DFT results

Mg2HgCdSe4 (space group Pmn21); r²SCAN+rVV10; mean atomic volume: 27 A^3/atom
Rb2WO4 (space group C2/m, No. 12); G0W0 from r²SCAN; calculated Eg (G0W0): 7.40 eV